First-principles data

With r2SCANh, we obtain for CsLiTeO3 [R3m] a net magnetic moment μ of 0.0 Bohr magnetons per atom.

With r2SCAN, we obtain for KSr2Rh [P-3m1] a net magnetic moment μ of 0.0 Bohr magnetons per atom.

Calculations on CsAg2As [R-3m] with PBE yield a net magnetic moment μ of 0.0 Bohr magnetons per atom.

With r2SCAN, we obtain for LiAg [Pnma] a net magnetic moment μ of 0.0 Bohr magnetons per atom.

Calculations on actinium oxybromide [P4/nmm] with r2SCAN+rVV10 yield a net magnetic moment μ of 0.0 Bohr magnetons per atom.

Calculations on SbF3 [Ama2] with r2SCAN+D4 yield a net magnetic moment μ of 0.0 Bohr magnetons per atom.

Calculations on YbInGa [P63mc] with BEEF-vdW yield a net magnetic moment μ of 0.0 Bohr magnetons per atom.

With r2SCAN, we obtain for CaRhIn4 [Pmma] a net magnetic moment μ of 0.0 Bohr magnetons per atom.

With r2SCAN, we obtain for PaH2 [I4/mmm] (remark: the magnetic order is undecided) a net magnetic moment μ of 0.1 Bohr magnetons per atom.

With r2SCAN, we obtain for LiThGeAs [P4/nmm] a net magnetic moment μ of 0.0 Bohr magnetons per atom.

With HSE06+D3, we obtain for lutetium bromide [P63/mmc] a net magnetic moment μ of 0.0 Bohr magnetons per atom.

Calculations on BaSnTe2 [R-3m] with PBEsol yield a net magnetic moment μ of 0.0 Bohr magnetons per atom.

With LDA, we obtain for ZrNb2MoN4 [P-6m2] a net magnetic moment μ of 0.0 Bohr magnetons per atom.

With r2SCAN, we obtain for palladium(II) chloride [Pnnm] a net magnetic moment μ of 0.0 Bohr magnetons per atom.

Calculations on ZrNI [I-4m2] with r2SCAN+rVV10 yield a net magnetic moment μ of 0.0 Bohr magnetons per atom.

With r2SCAN+rVV10, we obtain for Ti2O3 [P-4m2] a net magnetic moment μ of 0.0 Bohr magnetons per atom.

Calculations on Cs3Na2TaO5 [P-1] with r2SCAN yield a net magnetic moment μ of 0.0 Bohr magnetons per atom.

Calculations on Li2BaSrF6 [Fm-3m] with r2SCAN yield a net magnetic moment μ of 0.0 Bohr magnetons per atom.

Calculations on lead titanate [R-3c] with r2SCAN+rVV10 yield a net magnetic moment μ of 0.0 Bohr magnetons per atom.

Calculations on Mg2Cd [Pnma] with r2SCAN yield a net magnetic moment μ of 0.0 Bohr magnetons per atom.

With r2SCAN+rVV10, we obtain for LuAl [Cmcm] a net magnetic moment μ of 0.2 Bohr magnetons per atom.

Calculations on K5BN2Cl2 [Immm] with r2SCAN yield a net magnetic moment μ of 0.0 Bohr magnetons per atom.

With HSE06+D3, we obtain for Sb2S2BrCl [Pmc21] a net magnetic moment μ of 0.0 Bohr magnetons per atom.

With r2SCAN+U, we obtain for iron orthogermanate [Fd-3m] a net magnetic moment μ of 0.0 Bohr magnetons per atom.